DFT results

amorphous InGaZnO4, Zn atom (bonded to 4 O; 2.95 Å from the defect) at interstitial H (charge +1; as a hydroxyl; nearest metals Ga at 2.4 Å, Zn at 2.5 Å, Zn at 2.7 Å, Zn at 2.8 Å and Ga at 2.9 Å)
functional: HSE06 on r²SCAN geometries
remark: such values missed their lab check; a learned potential made the glass; includes a lasting rearrangement of the glass
zinc-67 quadrupolar coupling C_Q: -15.2 MHz